Calculated properties

Crystal; Space group; Theory; Volume [Å³/atom]
In2NP; Pmn21; r2SCAN+D4; 20